With PET-OMat-S (machine-learned potential), we obtain for Mn$_2$Rh$_2$CoIrSi$_2$ (P$\bar{4}$m2) a mixing energy relative to MnRhCoSi and MnRhIrSi in the F$\bar{4}$3m structure of -6.801 meV atom⁻¹.
With r2SCAN+SOC, we obtain for Pd$_5$PtGe$_3$ (Amm2) a calculated E$_g$ of 0.0 eV.
Calculations on a neutral vacancy on the N sublattice in Mg$_2$Zr$_4$CN (P$\bar{3}$m1) (32-atom simulation cell) with GGA-PBEsol yield a density of states N(E) averaged over approximately E$_F$ ± 0.4 eV of 0.711 states/eV per atom.
With GGA-PBEsol, we obtain for Cr$_3$C(010) surface (Pnma) (slab thickness = 6.6 Å) a work function φ of 4.2 eV.
Calculations on BaCaSrFeO$_6$ (I$\bar{4}$) with HSE yield a largest on-site spin moment of 2.658 μ_B.
Calculations on Zn3Ga3Al (R-3) with r2SCAN+SOC yield a density of states N(E) averaged over approximately E$_F$ ± 0.4 eV of 0.268 states/eV per atom.
With HSE, we obtain for As at the N position in Ba$_6$PdN (R$\bar{3}$) (1 out of 4) a density of states N(E) averaged over approximately E$_F$ ± 0.4 eV of 0.816 states/eV per atom.
Calculations on tetragonal MoO$_2$ with HSE yield a density of states N(E) averaged over approximately E$_F$ ± 0.2 eV of 0.081 states/eV per atom and a spin polarisation of the electronic states near the Fermi level of 100 %.